First-principles data

HSE gives a Si dangling bond (backed by two Si and one Ge) with added Cl near the interface of SiO2 on Si0.5Ge0.5(001) strained to Si (Si<sub>0.5</sub>Ge<sub>0.5</sub> side of interface 2, d = 0.8 Å) (remark: one site in one model; the site was built around H, so may be tight; a lower structure may be missing; not checked against measurements) a passivation reaction energy relative to Cl<sub>2</sub> molecules, with the Fermi level at Si<sub>0.5</sub>Ge<sub>0.5</sub> midgap (negative if exothermic) of -1.98 eV and a reaction energy of passivation by HCl with 1/2 H<sub>2</sub> released (negative if exothermic), E<sub>F</sub> at mid-gap of Si<sub>0.5</sub>Ge<sub>0.5</sub> of -1.00 eV.